PET-OMAD-S (machine-learned potential) run on Ag7 Pt1 in #225 finished: enthalpy of formation = -0.01 eV atom⁻¹
LDA run on Hf1 Pd1 Si1 in #62 (remark: doubtful: it includes the strain energy of another functional's geometry) finished: enthalpy of formation = -1.03 eV atom⁻¹
r2SCAN run on As1 N3 Si2 in #4 finished: enthalpy of formation = -0.14 eV atom⁻¹
r²SCAN-L run on Si2 Ta2 Ti1 Zr1 in #99 finished: enthalpy of formation = -0.56 eV atom⁻¹
r²SCAN+SOC run on YPt2Ag in I4/mmm finished: enthalpy of formation = -0.78 eV atom⁻¹
BEEF-vdW run on Ga1 Ru1 Y1 in #187 finished: enthalpy of formation = -0.47 eV atom⁻¹
r2SCAN run on silver aluminium sulfide in #160 finished: enthalpy of formation = -0.83 eV atom⁻¹
r2SCAN run on hafnium indium carbide MAX phase in #194 finished: enthalpy of formation = -0.85 eV atom⁻¹
LDA run on Cu4 Sc3 Si2 in #189 finished: enthalpy of formation = -0.57 eV atom⁻¹
r2SCAN run on orthorhombic silver aluminum oxide finished: enthalpy of formation = -2.10 eV atom⁻¹
HSE06 run on Cd1 Cu2 S1 Si1 Te3 in #8 finished: enthalpy of formation = -0.37 eV atom⁻¹
r²SCAN+D3(BJ) run on H3 Li1 Zn1 in #167 finished: enthalpy of formation = -0.12 eV atom⁻¹
MACE-MPA-0 (machine-learned potential) run on C3 Hf1 N3 Zr5 in #156 finished: enthalpy of formation = -1.24 eV atom⁻¹
vdW-DF3-opt2 run on LaMg6In2 in P4/mmm finished: enthalpy of formation = -0.18 eV atom⁻¹
r2SCAN run on Cd3 S7 Zn4 in #160 finished: enthalpy of formation = -0.89 eV atom⁻¹
r2SCAN run on auric oxide in #43 (remark: doubtful: two programs disagree under PBEsol) finished: enthalpy of formation = -0.17 eV atom⁻¹; vs experimental value: formation enthalpy = -3 kcal/mol
WC run on F6 K1 Rb1 Zn2 in #225 (remark: doubtful: it includes the strain energy of another functional's geometry) finished: enthalpy of formation = -2.53 eV atom⁻¹
TPSS run on Sc2RuCo in Fm-3m finished: enthalpy of formation = -0.44 eV atom⁻¹
HSE06 run on ordered Si₀.₅Sn₀.₅ in #24 (remark: doubtful: it includes the strain energy of another functional's geometry) finished: enthalpy of formation = 0.13 eV atom⁻¹
rSCAN run on K2AsF5 in I4mm finished: enthalpy of formation = -2.65 eV atom⁻¹
r²SCAN+rVV10 run on Al2 F8 Ta1 in #12 finished: enthalpy of formation = -2.92 eV atom⁻¹
r²SCAN+D3(BJ) run on In3 P1 Sb2 in #44 (remark: doubtful: it includes the strain energy of another functional's geometry) finished: enthalpy of formation = -0.23 eV atom⁻¹
PBEsol run on Ca1 Mg1 Te2 in #166 finished: enthalpy of formation = -1.23 eV atom⁻¹
vdW-DF-cx run on LaAg5 in F-43m finished: enthalpy of formation = -0.17 eV atom⁻¹